RuHF4/Ru(0001) adsorption system / rev-vdW-DF2 / shortest adsorbate-surface Ru-Ru bond length: 2.44 Å / closest F(ads)–Ru(surf) contact: 2.10 Å / closest H(ads)–Ru(surf) contact: 1.86 Å / maximum Ru–F bond distance in the adsorbate: 2.13 Å / ruthenium–hydrogen bond length in the adsorbate: 1.70 Å